Q: What does r2SCAN meta-GGA give for Zr₂ZnSb [P2₁/m, monoclinic]?
A: The plasma frequency is 3.38 eV, the rms Fermi velocity is 4.25 ×10⁵ m/s, the resistivity times mean free path is 19.3 ×10⁻¹⁶ Ω m², the lowest plasma frequency is 2.44 eV, the highest plasma frequency is 4.32 eV and the resistivity times mean free path along best axis is 11.8 ×10⁻¹⁶ Ω m².

Q: What does HSE06 + spin-orbit coupling give for Cu₂GeS₃ [Imm2, orthorhombic]?
A: The hole mass in the heaviest direction is 43 m_e, the hole density of states mass is 1.4 m_e and the effective density of valence states at 300 K is 4.3e+19 per cm³.

Task: estimate the r2SCAN+rVV10 result for C₃₂H₃₂N₂ [P1̄, triclinic].
Answer: bulk over shear modulus 3.23, longitudinal sound speed 3.83 km/s, transverse sound speed 1.79 km/s, mean sound speed 2.02 km/s, Debye temperature 296 K and minimum lattice thermal conductivity 1.0 W/(m K)

Task: estimate the r2SCAN meta-GGA result for AgCrZrSe₄ [Imma, orthorhombic].
Answer: electron effective mass 0.44 electron masses